Calculated properties

| crystal | symmetry | case | method | density of states within about 0.4 eV of the Fermi level [states/eV per atom] |
|---|---|---|---|---|
| Pt₂Al₃ | P3̄m1, trigonal | substitutional scandium on the platinum site, 1 in 18 | OFR2 | 0.231 |